DFT results

CaNi₂SiP (I4mm, tetragonal) | r²SCAN | ωp: 4.43 eV | square root of the mean-square Fermi velocity: 4.30 ×10⁵ m/s | ρ0λ product: 11.8 ×10⁻¹⁶ Ω m² | lowest plasma frequency ωp: 4.18 eV | ħω_p (max): 4.87 eV | resistivity scaling figure of merit ρλ for the best axis: 10.4 ×10⁻¹⁶ Ω m²
Y₃RhSn₃Ge₂ (P6̄2m, hexagonal) | r²SCAN | ωp: 3.81 eV | square root of the mean-square Fermi velocity: 4.37 ×10⁵ m/s | ρ0λ product: 16.6 ×10⁻¹⁶ Ω m² | lowest plasma frequency ωp: 3.19 eV | ħω_p (max): 4.09 eV | resistivity scaling figure of merit ρλ for the best axis: 14.5 ×10⁻¹⁶ Ω m²